{"formula": "gaseous SiCl2(SH)⁻", "case": "singlet, anion of: dichloro(sulfanyl)silicon", "xc": "ωB97X-D3(BJ)", "Hirshfeld charge on Si [e]": -0.08, "charge on each chlorine atom by Hirshfeld partitioning [e]": -0.32, "net charge on the sulfhydryl group from Hirshfeld population analysis [e]": -0.28}
{"formula": "gaseous SiMe3(nBu)⁺", "case": "doublet, cation of: butyltrimethylsilane", "xc": "ωB97X-D3(BJ)", "Hirshfeld charge on Si [e]": 0.50, "Hirshfeld charge on each CH3 ligand [e]": 0.03, "Hirshfeld charge on the butyl ligand [e]": 0.42, "integrated spin density on the Si atom (Hirshfeld partitioning)": 0.18, "Hirshfeld N_α − N_β for each methyl ligand": 0.04, "Hirshfeld spin population on the butyl ligand": 0.71}
{"formula": "gaseous Si(CF3)2", "case": "name: bis(trifluoromethyl)silicon", "xc": "ωB97X-D3(BJ)", "Hirshfeld charge on Si [e]": 0.32, "Hirshfeld charge on each trifluoromethyl ligand [e]": -0.16}
{"formula": "gaseous SiCl(OH)2⁺", "case": "singlet, cation of: chlorodihydroxosilicon", "xc": "ωB97X-D3(BJ)", "Hirshfeld charge on Si [e]": 0.82, "Hirshfeld charge on Cl [e]": 0.12, "Hirshfeld (stockholder) charge on each hydroxo group [e]": 0.04}
{"formula": "gaseous SiMeBr", "case": "name: bromo(methyl)silicon", "xc": "ωB97X-D3(BJ)", "Hirshfeld charge on Si [e]": 0.24, "methyl ligand Hirshfeld charge q(Me) [e]": -0.10, "Hirshfeld charge on Br [e]": -0.14}
{"formula": "gaseous SiOI2⁻", "case": "doublet, anion of: diiodooxosilicon", "xc": "ωB97X-D3(BJ)", "Hirshfeld charge on Si [e]": 0.12, "Hirshfeld charge on O [e]": -0.55, "charge on each iodine atom by Hirshfeld partitioning [e]": -0.29, "integrated spin density on the Si atom (Hirshfeld partitioning)": 0.51, "integrated spin density on the O atom (Hirshfeld partitioning)": 0.14, "Hirshfeld spin population on each I atom": 0.17}
{"formula": "gaseous Si(iBu)Cl2", "case": "name: dichloro(isobutyl)silicon", "xc": "ωB97X-D3(BJ)", "Hirshfeld charge on Si [e]": 0.28, "Hirshfeld charge on the isobutyl ligand [e]": -0.01, "charge on each chlorine atom by Hirshfeld partitioning [e]": -0.13, "integrated spin density on the Si atom (Hirshfeld partitioning)": 0.67, "Hirshfeld spin population on the isobutyl ligand": 0.13, "Hirshfeld spin population on each Cl atom": 0.10}
{"formula": "gaseous SiOI⁻", "case": "singlet, anion of: iodooxosilicon", "xc": "ωB97X-D3(BJ)", "Hirshfeld charge on Si [e]": 0.05, "Hirshfeld charge on O [e]": -0.55, "Hirshfeld charge on I [e]": -0.50}